First-principles data

Q: What does rev-vdW-DF2 give for the surface reaction BBr(ads) → B(ads) + Br(ads) on W(110)?
A: The transition-state B–Br bond length for the bond being broken is 2.32 Å, the magnitude of the imaginary frequency at the transition state in the rigid-slab approximation is 94 cm^-1, the net charge on the adsorbate at the saddle point (Bader partitioning) is -0.94 e and the zero-point energy contribution to the forward activation barrier is -0.01 eV.

Q: What does rev-vdW-DF2 give for BHBr* → BH* + Br* on Mo(110)?
A: The transition-state B–Br bond length for the bond being broken is 2.15 Å, the magnitude of the imaginary frequency at the transition state in the rigid-slab approximation is 30 cm^-1, the net charge on the adsorbate at the saddle point (Bader partitioning) is -0.82 e and the zero-point energy contribution to the forward activation barrier is -0.02 eV.